intermetallic Ba3Li3CdAu4 [Cm] by DFT-r2SCAN => enthalpy of formation -0.59 eV per atom
lutetium dodecaboride (LuB12) [Fm-3m] by r2SCAN+D3(BJ) => enthalpy of formation -0.27 eV per atom
intermetallic Zr2WAl2 [P4/mbm] by RPA@r2SCAN => enthalpy of formation -0.23 eV per atom
Pd2Cu2Sn [C2/m], +3% biaxial strain in the (001) plane by MS-B86bl => cell volume per atom 14.8 Å³/atom